With DFT-PBEsol, we obtain for Ti8CoIr7Rh8 intermetallic (space group P2) a mean separation ⟨d⟩ between iridium and its 12 closest neighbors of 2.705 angstrom and a mean separation ⟨d⟩ between cobalt and its 12 closest neighbors of 2.698 angstrom.

With DFT-PBEsol, we obtain for IrPt7Ni2 (space group Cm) a mean separation ⟨d⟩ between iridium and its 12 closest neighbors of 2.746 angstrom and a mean separation ⟨d⟩ between platinum and its 12 closest neighbors of 2.729 angstrom.